one-shot HSE06 on r2SCAN+rVV10 orbitals and geometries gives a free-standing (001) film of 6 cation layers cut from monoclinic (P21/c) ZrO2 (with 2 NH3 taken up on each face per 27 Å² cell) (remark: this method missed its lab check; sensitive to the arrangement of H; the k-mesh can miss a band edge) an ionisation potential from the bulk valence band maximum averaged over the two faces of 5.39 eV.
one-shot HSE06 on r2SCAN+rVV10 orbitals and geometries gives a polar o-phase (Pca21) HfO₂ (001) film with 7 layers of metal ions and vacuum on both sides (polar c axis, bare surfaces, positive and negative faces defined by the polarization before relaxation) (remark: not checked against measurements; the film left that phase as it relaxed, and what it became depends on the search; the k-mesh can miss a band edge) a surface ionization energy at the positive end of the polarization of 8.20 eV, an ionisation potential at the negatively polarised face of 8.27 eV, an electron affinity (positive polarization face) of 2.77 eV, an electron affinity (negative polarization face) of 2.83 eV and a calculated band gap (counting any surface states) of 5.4 eV.
r2SCAN+rVV10 gives a free-standing (001) film of 6 cation layers cut from tetragonal (P42/nmc) Hf0.5Zr0.5O2 (indexed on a 3.6 × 3.6 × 5.2 Å cell, Hf and Zr in alternate planes, with 2 NH3 taken up on each face per 26 Å² cell) (remark: not checked against measurements; it may have no barrier to the lower form; sensitive to the arrangement of H; only metastable; the k-mesh can miss a band edge) an E_vac − E_VBM averaged over both surfaces of 4.39 eV.